DFT results

Compound & Symmetry & System & Theory & Remark & Result \\
\hline
aqueous conversion of [Hf(C6H5O3)(OH)(H2O)4]²⁺ (pentagonal bipyramidal, singlet, ligand bound by 1 carbonyl O and 1 phenolic O) to [Hf(C6H5O3)(OH)(H2O)5]²⁺ (dodecahedral, singlet, ligand bound by 1 carbonyl O and 1 phenolic O) & - & balanced by liquid water; ligand, in any protonation state: maltolate & r2SCAN-D4/SMD//B3LYP-D4 with no outer waters & not checked against measurements & ΔG°(25 °C) 15.6 kJ mol⁻¹ \\
InN (P63mc) with Ge on 6.25% of the In sites (2.0×10²¹ cm⁻³) & - & periodic array of neutral dopants, at the undoped r2SCAN lattice, no spin-orbit coupling & HSE06 on r2SCAN geometries & this method missed its lab check & theoretical energy gap change of the dopant-free host with an equal number of excess electrons in a homogeneous neutralizing background -0.182 eV; absorption-edge blueshift for the pristine host with as many added electrons and a uniform compensating background 2.281 eV; m*e,opt of the undoped host at matched carrier density with jellium compensation 0.514 mₑ; unscreened ħω_p (undoped host, same electron count, jellium background) 2.32 eV \\
the gas-phase dissociation AlCl2(iPr-amd) → AlCl2 + iPr-amd & - & iPr-amd: N,N'-diisopropylacetamidinato & B2GP-PLYP-D3(BJ)//ωB97X-D3(BJ) & not checked against measurements & dissociation energy at 0 K 5.58 eV \\
amorphous In-Zn oxide (In:Zn = 1:1) & - & O atom (bonded to 3 In and 1 Zn; 3.62 Å from the defect) at interstitial H (charge +1; as a hydroxyl; nearest metals In at 2.6 Å, In at 2.7 Å, In at 2.7 Å, In at 2.8 Å and In at 2.9 Å) & HSE06 on r2SCAN geometries & such values missed their lab check; a learned potential made the glass; the sign means little, as η is near 1 & C_Q(¹⁷O) -2.50 MHz \\
amorphous Ga-Zn oxide (Ga:Zn = 2:1) & - & O atom (neighbours Ga at 1.89 Å (which has 4 O), Ga at 1.89 Å (3 O), Zn at 1.97 Å (4 O); 3.04 Å from the defect) at an O vacancy (charge +1; the missing O was bonded to 2 Ga and 1 Zn; nearest metals Ga at 1.8 Å, Zn at 1.9 Å, Ga at 2.2 Å, Ga at 2.7 Å and Zn at 3.3 Å) & HSE06 on r2SCAN geometries & a learned potential made the glass; this form is never the stable one in HSE06 & s-orbital spin population in the atom's PAW sphere 0.005 electrons; p component of the local spin magnetization in the PAW sphere 0.048 electrons \\
I atom transfer from adsorbed SiFI₃ to the Si-terminated Mo₅Si₃(110) surface, leaving SiFI₂* & - & - & optB88-vdW//rev-vdW-DF2 & the same calculation in rev-vdW-DF2 missed its lab check & activation energy from the adsorbed reactant 0.15 eV; apparent activation barrier, referenced to the gas-phase reactant -0.72 eV \\
decomposition of surface-bound CH₃CH(CH₃)OH to surface-bound CH₃CH(CH₂)OH and H on Mo(110) with 1.7 coadsorbed C₆H₆ per nm² & - & A = 1.75 nm² & harmonic transition-state theory on r2SCAN+rVV10//rev-vdW-DF2 & the same calculation in rev-vdW-DF2 missed its lab check on clean surfaces' barriers; may be too fast, as any rise to the separated fragments isn't counted & log10 kf(200 °C) in s⁻¹ 3.2; log10 kf(300 °C) in s⁻¹ 4.8; log10 kf(400 °C) in s⁻¹ 6.0 \\
a rearranged form of amorphous Ta2O5 with OH, after adsorbing 3.1 HCl per nm² & - & 1.27 nm² cell & r2SCAN+rVV10 & one patch of a glass that a learned potential made; the starting surface has a lower form & VBM of the upper half of the slab vs. vacuum -7.64 eV; conduction band minimum of the slab's upper half relative to vacuum -4.23 eV \\
non-crystalline Ga-Zn oxide of metal composition Ga:Zn = 5:1 & - & Zn atom (bonded to 3 O; 2.86 Å from the defect) at interstitial H (charge -1; as H on metal; nearest metals Ga at 1.6 Å, Ga at 2.6 Å, Ga at 2.7 Å, Ga at 2.8 Å and Zn at 2.9 Å) & r²SCAN & not checked against measurements; a learned potential made the glass; usually not the lowest form at this charge; without the cell's charged background, about 0.2 eV higher per unit of positive charge; with the core hole its sign may differ & Zn 1s XPS binding energy shift (initial-state approximation) referenced to the mean of all Zn sites in the defect-free film 0.70 eV; ΔEB(Zn 1s, initial state) with respect to the same site in the defect-free cell 0.23 eV \\
alpha-Al₂O₃ & #167 & Cu in an interstitial position neighboring substitutional N on the O site, charge +2, spin 1, about C1 symmetry, nucleus: Cu with 5 O at 1.93 to 2.01 Å, 1 N at 1.94 Å and 2 Al at 2.26 to 2.28 Å, part of the defect and with the most spin & PBEsol on HSE06 geometries & transition-metal guests' couplings missed their lab check; the orbital term is left out, and may be large & axial hyperfine parameter b of copper-63 (A∥ = a_iso + 2b) -23.7 MHz \\
clean wurtzite ZnO(101̄0) & - & C atom (in C5H7O2; bonded to H and 2 C) of reacted acetylacetone (enol) (split into C5H7O2 (on Zn) and H (on O)), surface coverage 0.75 nm⁻² & r2SCAN ΔSCF on r2SCAN+rVV10 geometries & other products may be lower & BE(C 1s) relative to E_vac of the surface prior to adsorption (single-line experimental calibration) 289.41 eV \\
hexagonal InN & - & substitutional Pd on the In site & r2SCAN with HSE06 band edges & an unsure finite-size correction; a lower state may be missing; this method missed its lab check on levels & E_ZPL (hole capture, initial charge +1) 0.35 eV; Franck–Condon relaxation energy on hole trapping by the +1 charge state 0.14 eV; classical activation barrier to radiationless hole capture at a centre of charge +1 0.07 eV \\